- wurtzite aluminum nitride in P63mc, #186, complex formed by boron replacing aluminum and a nitrogen interstitial, charge 0, spin 1/2, about Cs symmetry, nucleus: Al with 5 N at 1.92 to 2.07 Å, 2.07 Å from the atom with the most spin: DD-PBE0 on HSE06 geometries e²qQ/h of ²⁷Al 2.24 MHz, integrated spin magnetization in the atom's Voronoi volume -0.003 electrons
- alpha-aluminum oxide in R-3c, #167, complex formed by fluorine replacing oxygen and zinc replacing aluminum, charge +1, spin 1/2, about C1 symmetry, nucleus: Al with 6 O at 1.83 to 1.99 Å, 1.91 Å from the atom with the most spin: HSE06 hybrid DFT e²qQ/h of ²⁷Al -3.05 MHz, ηQ 0.46, integrated spin magnetization in the atom's Voronoi volume -0.008 electrons, net s-electron spin within the atom's projector augmented-wave sphere -0.002 electrons, net p-electron spin within the atom's projector augmented-wave sphere -0.004 electrons, d-orbital spin population in the atom's PAW sphere -0.001 electrons
- baddeleyite-type hafnia, complex formed by aluminum replacing hafnium and yttrium replacing hafnium, charge -1, spin 1/2, about C1 symmetry, nucleus: Al with 6 O at 1.85 to 2.16 Å, part of the defect, 1.88 Å from the atom with the most spin: r2SCAN on HSE06 geometries (remark: this charge is never the stable one) e²qQ/h of ²⁷Al -3.40 MHz, integrated spin magnetization in the atom's Voronoi volume -0.005 electrons